1. gaseous MoO2Cl2(NHMe2): PBE0-D3(BJ) Mo-O distance (centre to ligand) 1.674 Å, shortest Mo-Cl distance (centre to ligand) 2.283 Å, longest Mo-Cl distance (centre to ligand) 2.345 Å, Mo-N distance (centre to ligand) 2.310 Å, intrinsic atomic orbital charge on the central Mo 1.59 e, Bader charge on the central Mo 2.52 e